Formula; Space group; Case; Method; Remark; Result
decomposition of AlH(CH3)2* to AlH(CH3)* + CH3* on the (110) face of IrAl terminated by both aluminum and iridium and carrying 3.9 Al adatoms per square nanometer; -; 1.02 nm² cell; r2SCAN+rVV10//rev-vdW-DF2; "the same calculation in rev-vdW-DF2 missed its lab check on clean surfaces' barriers; the saddle is mainly another motion than the bond's breaking"; apparent activation barrier, referenced to the gas-phase reactant -1.48 eV
the first intermediate in the aqueous cleavage of the Ge-O bond of Ge(OH)3-OSiH3 (a cluster model of SiGe's oxide) by HF; -; "2 further explicit waters, etchant at 1 mol/L, associative path; at this point: adduct"; B3LYP-D4/C-PCM; -; "length of the Ge–O bond to the leaving group 1.901 Å; new-bond length d(Ge–F) 1.877 Å; angle of the new bond relative to the bond to the leaving group 180 °"
bare Ir(111); -; ordered monolayer of the carboxylic acid C7HF5O2 (R-COOH → RCOO* + ½ H2, R = pentafluorophenyl), 2.62 molecules per nm², 1 per cell; rev-vdW-DF2; this kind of calculation missed its lab check; z_max(molecules) − z_max(uncoated surface), excluding H atoms 8.4 Å
zero-bias MIM junction of FE ZrO2(001) (Pca2_1) with Mo(110) on both sides; -; 8 cation planes thick, bcc Mo strained to fit the film, abrupt single-domain model, polarization counted from cubic fluorite, with 1 O removed for each outermost cation at its top interface, polarized away from the top interface; RPBE on r2SCAN+rVV10 geometries; the same calculation in HSE06 missed its lab check; "n-type SBH (polarization away from the interface) 1.05 eV; n-type Schottky barrier with polarisation pointing towards the interface 1.24 eV; φBp at the interface where P points from the electrode into the film 2.91 eV; hole Schottky barrier height with polarization pointing toward the interface 2.72 eV"
surface reaction CO2(a) → CO(a) + O(a) on Rh(211) at a pre-existing CO coverage of 9.4 nm⁻²; -; 1.07 nm² cell; harmonic transition-state theory on RPBE//rev-vdW-DF2; -; "log10 of the backward rate constant in site⁻¹ s⁻¹ at 300 °C and unit coverages 5.0; log10 of the reactive sticking probability at 300 °C, assuming no blocking by the layer -25.2"
zero-bias MIM junction of FE Hf0.5Zr0.5O2(001) (Pca2_1) with W(110) on both sides; -; 8 cation planes thick, ordered alloy, bcc W strained to fit the film, abrupt single-domain model, polarization counted from cubic fluorite, with Sr in place of all the outermost cations and 1 O removed for each outermost cation at its top interface, polarized away from the top interface, at the interface that the polarization points away from; r2SCAN+rVV10; "not checked against measurements; the film reconstructed here"; "number of contacts per unit area between film O and electrode W atoms 12.6 per nm²; closest O(film)···W(electrode) contact 1.85 Å; avg. contact length, film O to electrode W 2.13 Å; number of contacts per unit area between film Sr and electrode W atoms 27.8 per nm²; closest Sr(film)···W(electrode) contact 3.27 Å; avg. contact length, film Sr to electrode W 3.70 Å"
GaInO4Zn; R3m, No. 160; B at the Zn position, ordered model, charge +1, no free-carrier scattering, 1e20 defects/cm³; r2SCAN + T-matrix and Boltzmann transport; "this method missed its lab check on dopants that give free carriers; the defect's scattering is probably a little low; the real, disordered material conducts heat much less well"; "average defect scattering rate of 1 THz phonons from the force-constant difference alone 0.48 ns⁻¹; average defect scattering rate of 1.5 THz phonons from the force-constant difference alone 4.3 ns⁻¹"
amorphous 3:2:1 indium-gallium-zinc oxide; -; "In atom (bonded to 5 O; 3.59 Å from the defect) at interstitial H (charge -1; as a hydroxyl; nearest metals Ga at 2.3 Å, In at 2.3 Å, In at 2.6 Å, In at 2.9 Å and Ga at 2.9 Å)"; LAK on r2SCAN geometries; "such values missed their lab check, which had only other elements; a learned potential made the glass; it may ionize in a larger cell; metals trap two of the electrons, and in HSE06 such forms are almost never as stable as charge +1"; C_Q(¹¹⁵In) 155 MHz